| Compound | Symmetry | Case | Method | Remark | Result |
|---|---|---|---|---|---|
| wurtzite gallium mononitride | #186 | point defect Fe_i, charge +2, spin 2, about Cs symmetry, nucleus: N with 1 Fe at 1.93 Å and 4 Ga at 1.99 to 2.20 Å, 1.93 Å from the atom with the most spin | DFT-HSE06 | - | isotropic ¹⁴N hyperfine coupling a 4.54 MHz; axial ¹⁴N hyperfine coupling b (A∥ = a + 2b) 0.17 MHz; quadrupole coupling eQVzz/h of ¹⁴N -0.29 MHz; field-gradient asymmetry η 0.37; net spin on the atom (in its Voronoi cell) 0.177 electrons; net s spin on the atom (in its PAW sphere) 0.008 electrons |
| a-InGaZnO4 model prepared by cooling at 3 K/ps | - | O atom (neighbours Ga at 1.88 Å (which has 5 O), Zn at 1.97 Å (4 O), Zn at 2.12 Å (4 O), Zn at 2.13 Å (4 O)), non-defective cell, melt-quench realization 1, spectrum broadened by 1 eV, photon energies calibrated using the experimental ZnO peak | r²SCAN with half a core hole | such values missed their lab check; a learned potential made the glass | onset of the O K-edge absorption (where the cross-section reaches 0.25 Mb) 532.52 eV; centroid of the O K-edge absorption (over 528 to 548 eV) 538.78 eV; peak energy of the O K-edge absorption (1st of 3 peaks) 534.5 eV; peak energy of the O K-edge absorption (2nd of 3 peaks) 537.6 eV; peak energy of the O K-edge absorption (3rd of 3 peaks) 540.2 eV |
| 3C-carborundum | #216 | point defect Sr_C, 1E20 defects/cc, defect charge +4, free-carrier scattering off | HSE06 (partly with r²SCAN force constants) + T-matrix and Boltzmann transport | the same calculation in r2SCAN missed its lab check on dopants that give free carriers; the defect's scattering is probably a little low; from a small supercell, whose images affect the defect strongly; rough, as an atom is too loosely held to be harmonic | lattice thermal conductivity at 200 K 197 W/(m K); lattice thermal conductivity at 400 K 137 W/(m K); lattice thermal conductivity at 600 K 106 W/(m K) |
| aqueous conversion of [Fe(C6H5O7)(H2O)3]⁻ (octahedral, quintet, ligand bound by 1 alcohol OH and 2 carboxyl O, protonated at coordinated alcohol O) to [Fe(C6H5O7)(H2O)4]⁻ (octahedral, quintet, ligand bound by 2 carboxyl O, protonated at alcohol O) | - | balanced by liquid water; ligand, in any protonation state: citrate | r²SCAN-D4/SMD//B3LYP-D4 with no outer waters | not checked against measurements | standard Gibbs energy change at 25 °C 35.3 kJ/mol |
| CH2C(O)CC(C)O* on Mo(321) | - | - | rev-vdW-DF2 | this method missed its lab check | formation energy (against CH4(g), H2O(g) and H2(g)) 3.33 eV |
| bare Ru(0001) surface | - | tetrakis(dimethylamido)hafnium adsorbed on a full inhibitor layer of 1,2,4-triazole (bound by triazole → C2H3N3*; 3.8 per nm²), less one molecule per cell,, surface cell area 1.57 nm² | optB88-vdW//r²SCAN+rVV10 | not checked against measurements; it binds more strongly between the inhibitors | molecular adsorption energy (negative if bound) -1.15 eV |
| the gas-phase dissociation Hf(SH)2 → Hf(SH) + SH | - | - | r²SCAN-D4//ωB97X-D3(BJ) | not checked against measurements | bond dissociation energy at 0 K 4.14 eV |
| the aqueous oxidation of the Si-Si bond of Si(OH)3-SiH3 (a cluster model of silicon) by H2O2 | - | 6 further explicit waters, etchant at 1 mol/L, an alternative to the lowest path found, multistep oxidation | PBE0-D3(BJ)/SMD//B3LYP-D4 | this method missed its lab check | Gibbs energy barrier at 25 °C (largest rise from the reactants or any minimum reached first) 87.8 kJ/mol |
| aqueous half-reaction [Cu(NH3)2(H2O)4]²⁺ + e⁻ ⇌ [Cu(NH3)2]⁺ + 4 H2O | - | - | PBE0-D3(BJ)/SMD//B3LYP-D4 with no outer waters and a literature proton hydration energy | the same calculation in ωB97M-V/SMD missed its lab check; the method's mean absolute error on like measurements is 0.38 V | standard reduction potential vs SHE 0.71 V |
| otherwise adsorbate-free Si(001)-2×1 at −1.5% in-plane strain | - | reaction SiH2* → SiH* + H* (decomposition of an adsorbed fragment; the group's H moves to a surface Si atom that is bonded to its site) bridging neighbouring atoms of two dimers in one row (Si and Si), 2.29 nm² supercell | transition-state theory on r²SCAN+rVV10 | this method missed its lab check on barriers; a spin crossing wasn't calculated; a state with two lone dangling bonds may have a lower, spin-polarized form | log10 of the rate constant of crossing the barrier in s⁻¹ (400 °C) 5.7; log10 of the rate constant of crossing the barrier in s⁻¹ (600 °C) 7.4; log10 of the rate constant of crossing the barrier in s⁻¹ (800 °C) 8.4; log10 of the rate constant of crossing the barrier in s⁻¹ (1000 °C) 9.2 |
| amorphous HfO2 with 6.7 OH per nm² | - | reaction O-H* + WCl5 → O-WCl4* + HCl, 1.19 nm² cell | optB88-vdW//r²SCAN+rVV10 | not checked against measurements; one patch of a glass that a learned potential made | reaction energy (from the separated reactants to the separated products, with the surface annealed) -2.14 eV |
| amorphous indium gallium zinc oxide with an atomic ratio of In:Ga:Zn = 2:3:1 | - | O atom (neighbours Ga at 1.84 Å (which has 3 O), In at 2.06 Å (6 O), Zn at 2.10 Å (5 O); 3.15 Å from the defect) at an O vacancy (charge +1; the missing O was bonded to 2 In and 2 Ga; nearest metals Ga at 1.9 Å, In at 2.3 Å, Ga at 2.5 Å, In at 2.8 Å and In at 3.6 Å) | DFT-r2SCAN | a learned potential made the glass; it may ionize in a larger cell; this form is never the stable one in HSE06 | net s spin on the atom (in its PAW sphere) 0.004 electrons; net p spin on the atom (in its PAW sphere) 0.050 electrons |
| Si-Si scission by OH⁻(aq) (Si model cluster: SiH2(OH)-SiF3) | - | 1 M etchant, 3 more waters treated explicitly, direct channel with no intermediate adduct, distinct from the lowest-lying path found | PBE0-D3(BJ)/SMD//B3LYP-D4 | this method missed its lab check | Gibbs energy barrier at 25 °C (largest rise from the reactants or any minimum reached first) 52.0 kJ/mol |
| the reaction CHCHCHC* → CHCHCH* + C* on Si-terminated C54-TiSi2(111) | - | - | r²SCAN+rVV10//rev-vdW-DF2 | the same calculation in rev-vdW-DF2 missed its lab check; the surface itself rearranges; the saddle has no imaginary mode on a rigid slab; the barrier may be too low, as DFT didn't follow the whole path | activation barrier from the adsorbed reactant 1.48 eV |
| product complex for the gas-phase ligand-exchange reaction Ta(CH3O)5 + AlH3 → TaH(CH3O)4 + AlH2(CH3O) | - | singlet spin state | ωB97X-D3(BJ) | - | Ta-O distance (bond that the reaction breaks) 2.15 Å; Ta-O Mayer bond order (bond that the reaction breaks) 0.48; Al-H distance (bond that the reaction breaks) 2.94 Å; Al-H Mayer bond order (bond that the reaction breaks) 0.00; Ta-H distance (bond that the reaction forms) 1.82 Å; Ta-H Mayer bond order (bond that the reaction forms) 0.99 |
| bare Cu(111) | - | Si atom (in SiH3; bonded to 3 H, and to 3 Cu of the surface; one of 2 alike) of reacted Si2H6 (split into 2 × SiH3 (on Cu)), coverage 1.14 per nm² | r²SCAN ΔSCF on r²SCAN+rVV10 geometries | its lab check passed, but had no case like this; other products may be lower | core-level Si 2p3/2 binding energy (from the Fermi level, calibrated to one measured line) 99.59 eV |